Within DFT-PBEsol, a (010)-oriented Cd5S2SeTe2 surface [#8] (film thickness 8.7 Å) is found to have an electron affinity χ of 4.14 eV.